Simulation summary

* TaW4Mo5 (space group P4/mmm, No. 123), (101) face, t_film = 12.4 Å: HSE (remark: doubtful) density of states within about 0.2 eV of the Fermi level 0.542 states/eV per atom
* PtTe2 (space group P-3m1, No. 164), P replacing Pt (P_Pt), 1/9 substitution: HSE (remark: doubtful) density of states within about 0.4 eV of the Fermi level 0.278 states/eV per atom
* Li2ZnSiS4 (space group I-4), (100) surface, 11.1 Å film: GGA-PBEsol theoretical band gap 2.83 eV [lab value: bulk Li2ZnSiS4 (orthorhombic): band gap = 3.9 eV]
* BiSbSe2Te (space group R3m, No. 160), sheet, 1-layer slab: HSE06@PBE ionization potential 5.86 eV
* AuSnAs (space group P3m1, No. 156), (11-20) face, t_film = 9.8 Å: BEEF-vdW density of states within about 0.2 eV of the Fermi level 0.565 states/eV per atom
* Mo3S3Br (space group R-3, No. 148), neutral Mo vacancy (V_Mo), 28-atom supercell, referenced to the pure elements: DFT-LDA (remark: doubtful: it includes the strain energy of another functional's geometry) defect formation energy 2.64 eV
* SrBi2O6 (space group P-31m, No. 162), Au replacing Bi (Au_Bi), 1/6 substitution: HSE (remark: doubtful) substitution energy 3.62 eV
* BaCuSbSe3 (space group P-1, No. 2), Sn replacing Sb (Sn_Sb), 1/6 substitution: r²SCAN lattice constant a 4.154 Å, lattice constant b 8.996 Å, lattice constant c 9.234 Å, mean distance from the doped site to its 6 nearest neighbours 2.984 Å, change in volume per atom 1.704 %